wurtzite AlN [P6₃mc, No. 186], complex formed by Li substituting for Al and Ti substituting for Al, charge +1, spin 1, about C1 symmetry, nucleus: Al with 4 N at 1.86 to 1.89 Å, 1.89 Å from the atom with the most spin
functional: DD-PBE0 on HSE06 geometries
remark: the ground state is unsure; the sign means little, as η is near 1
quadrupole coupling eQVzz/h of ²⁷Al: -3.93 MHz

sapphire (Al₂O₃), complex formed by Ga substituting for Al and Ga substituting for Al, charge +1, spin 1/2, about C1 symmetry, nucleus: Al with 6 O at 1.85 to 1.97 Å, 3.31 Å from the atom with the most spin
functional: HSE06 hybrid DFT
remark: the sign means little, as η is near 1
quadrupole coupling eQVzz/h of ²⁷Al: 1.96 MHz
field-gradient asymmetry η: 1